Calculated properties

MgSnTe$_2$ (P4/mmm); r2SCAN+rVV10; bulk modulus 49 GPa
LaIr4Sn3Sb9 (R3); r2SCAN+rVV10; bulk modulus 111 GPa
Cs$_2$AgSbSe$_4$ (Fddd); r2SCAN+rVV10; bulk modulus 14 GPa
Be$_3$GePN$_5$ (P1); DFT-r2SCAN; bulk modulus 221 GPa
NaCaSi$_4$ (R$\bar{3}$m); DFT-r2SCAN; bulk modulus 52 GPa
Cu$_3$Fe$_4$AuO$_8$ (R$\bar{3}$m); r2SCAN+U; bulk modulus 161 GPa
NaCa$_2$Ga$_2$N$_2$F (I4/mmm); DFT-r2SCAN; bulk modulus 76 GPa
HfTaAl$_6$ (I4mm); DFT-r2SCAN; bulk modulus 126 GPa
TiNb$_3$ (Immm); DFT-r2SCAN; bulk modulus 155 GPa
Ag$_5$(PO$_4$)Se (P4/nmm); r2SCAN+rVV10; bulk modulus 78 GPa
CdSnIrO$_6$ (P312); DFT-r2SCAN; bulk modulus 122 GPa
AgAsSe2 (R-3); r2SCAN+rVV10; bulk modulus 32 GPa